Calculated properties

Formula  Space group  System  Method  Result
TaB2  P-3m1  Zn_Ta, substituted fraction x = 1/18  DFT (r2SCAN)  lattice parameter along the a axis 3.079 Å; cell length c 3.330 Å; average nearest-neighbor distance at the 12-coordinate dopant site 2.427 Å; volume change per atom -0.034 %
TaW5  C2/m  -  DFT (r2SCAN)  lattice parameter along the a axis 10.09 Å; lattice constant b 3.186 Å; cell length c 6.374 Å